1. Li2HgGeS2Se2 in C2: PBEsol lowest zone-centre optic mode frequency (negative when imaginary) 45.68 cm-1
2. tetragonal Ca-Ag-Cd compound Ca2AgCd in P4/mmm, no. 123: PET-OMat-S (machine-learned potential) compression modulus 33 GPa
3. cubic Li-Nb-Rh-In compound LiNbRhIn in F-43m, no. 216: HSE06 conduction-band effective mass 0.33 m0
4. tetragonal BSi2P in I-42d, no. 122: LDA (remark: doubtful: the gap is so narrow that the bands may be inverted) reciprocal of the direction-averaged inverse hole effective mass 0.296 m0
5. tetragonal cadmium germanium nitride in I-42d, no. 122: PBEsol cell volume per atom 13.0 Å3/atom
6. tetragonal Ag-Cu compound AgCu5 in P4/mmm, no. 123, pressurized to 10 GPa: LDA calculated E_gap 0.00 eV
7. tetragonal barium lanthanum oxide Ba3LaO4 in I4/mmm, no. 139: optB86b-vdW calculated E_gap 0.00 eV
8. tetragonal barium tritelluride in P-421m, no. 113: r2SCAN (remark: without LO-TO splitting) highest optical phonon frequency at Γ 168 cm-1
9. ZnTiN2 in I-42d, +2.25% shear strain between [001] and [100]: PBEsol E_strain 1.500 meV/atom, shearing stress 1.812 GPa
10. Na2SrSnBr6 in R3: PBEsol (remark: without LO-TO splitting) highest optical phonon frequency at Γ 157 cm-1
11. monoclinic ordered GeS0.5Te1.5 in Cm, no. 8: HSE06+D3(BJ) cell volume per atom 30.6 Å3/atom
12. trigonal HgZn5Se2Te4 in P3m1, no. 156: LDA formation energy from the elements -0.42 eV per atom
13. MgCdSe2 in P4/mmm: HSEsol calculated E_gap 0.24 eV
14. CsNaAuBi in Ama2: r2SCAN reciprocal of the direction-averaged inverse hole effective mass 0.669 m0
15. rhombohedral molybdenum bromide MoBr6 in R-3, no. 148, pressurized to 8 GPa: rVV10 (remark: without LO-TO splitting) highest optical phonon frequency at Γ 246 cm-1
16. orthorhombic ordered Mg0.2Cd0.2Zn0.6Se in Imm2, no. 44: PBEsol reciprocal of the direction-averaged inverse hole effective mass 0.286 m0, shear modulus (VRH average) 21.61 GPa, modulus of elasticity (Hill average) 57.69 GPa, Voigt-Reuss-Hill Poisson ratio ν_VRH 0.335, vL (polycrystal) 4.172 km s⁻¹
17. Cu4Cd2SiGeS8 in Pm: PBEsol+D3(BJ) (remark: doubtful: it includes the strain energy of another functional's geometry) E_mix (ref. Cu2CdSiS4 and Cu2CdGeS4, both Pmn21) 0.469 meV/atom
18. triclinic VN2F4 in P-1, no. 2: HSE06+D3(BJ) (remark: without LO-TO splitting) highest optical phonon frequency at Γ 2480 cm-1
19. rhombohedral cesium rhodium selenide CsRhSe2 in R-3m, no. 166: PBEsol (remark: doubtful) one-third of the trace of the high-frequency dielectric tensor 13.39, mean phonon thermal conductivity κph at a temperature of 300 K 3.378 W/m·K, lattice thermal conductivity perpendicular to the c axis at 300 K 4.130 W/m·K, κL,c(300 K) 1.874 W/m·K, orientation-averaged phonon thermal conductivity at 300 K for isotopically pure material 3.403 W/m·K, orientationally averaged refractive index in the long-wavelength limit 3.660
20. orthorhombic titanium gallium boride Ti3GaB in Cmcm, no. 63: optB88-vdW density of states N(E) averaged over approximately EF ± 0.4 eV 0.838 states/eV per atom
21. monoclinic MgPbCdSnTe4 in P2/m, no. 10: SevenNet-0 (machine-learned potential) compression modulus 44 GPa
22. trigonal cesium thallium zirconium fluoride CsTlZrF6 in P312, no. 149: PET-MAD-S 1.6 (machine-learned potential) compression modulus 16 GPa
23. trigonal Ge3Si2C in P3m1, no. 156, (11-20) plane strained biaxially by +0.8%: LDA density of states N(E) averaged over approximately EF ± 0.2 eV 0.095 states/eV per atom, E_strain 1.491 meV/atom, mean in-plane normal stress in the tension-positive convention 1.660 GPa
24. tetragonal barium lanthanum telluride BaLaTe2 in P4/mmm, no. 123: MACE-MPA-0 (machine-learned potential) cell volume per atom 38.3 Å3/atom